Ti4Pd (I4/mmm) by r2SCAN → bulk modulus 126 GPa
Nb4GaC2N (P-6m2) by r2SCAN → bulk modulus 221 GPa